4H-Ge (P63/mmc), (0001) surface, 6.7 Å film, hydrogen-capped
functional: PBE
E$_{vac}$ − E$_{CBM}$: 4.05 eV

beta-Ga2O3 (C2/m), (100) surface, 18.2 Å film
functional: PBE0@PBE
calculated VBM–CBM gap: 4.44 eV
lab value: bulk Ga2O3 (β, C2/m): optical gap 4.7 eV (single crystal, (100) face, UV transmission)

rhombohedral MoS$_{2}$, sheet, 3L
functional: PBE+D3(BJ)
calculated VBM–CBM gap: 1.00 eV

Al$_{6}$P$_{4}$SbAs(010) (Cm), t$_{film}$ = 6.0 Å
functional: PBE
remark: doubtful: it includes the strain energy of another functional's geometry
surface energy: 0.94 J/m^2

rock-salt RbF (Fm$\bar{3}$m)
functional: AM05
highest phonon frequency at q = 0 for the cell used in the calculation: 172.6 cm-1

Si$_{2}$CN$_{4}$(100) (Aea2), t$_{film}$ = 5.5 Å
functional: LDA
E$_{vac}$ − E$_{CBM}$: 3.28 eV

Mo$_{6}$IrAu (Pm$\bar{3}$)
functional: RPBE
remark: doubtful: the average over energy may be far from the value at the Fermi level itself, and can even change the other way
density of states within about 0.4 eV of the Fermi energy: 1.034 states/eV per atom

ordered Cs$_{0.75}$K$_{0.25}$Cl$_{0.5}$I$_{0.5}$ (I4/mmm)
functional: PET-OMAD-S (machine-learned potential)
volume: 46.9 Å³ per atom

CoNi$_{3}$Si$_{8}$ (P4/mmm), neutral nickel vacancy (site 1 of 2), cell size N$_{atoms}$ = 48
functional: PBE
density of states within about 0.4 eV of the Fermi energy: 0.220 states/eV per atom

ordered As$_{2}$Se$_{2.5}$S$_{0.5}$, sheet
functional: PBEsol
E$_{vac}$ − E$_{CBM}$: 3.79 eV

WSeS, sheet
functional: LDA
remark: doubtful
E$_{vac}$ − E$_{CBM}$: 3.70 eV

Ge$_{4}$Si$_{3}$C(11$\bar{2}$0) (P3m1), t$_{film}$ = 7.5 Å
functional: r2SCAN
remark: doubtful: the gap is so narrow that the bands may be crossed or inverted
calculated VBM–CBM gap: 0.11 eV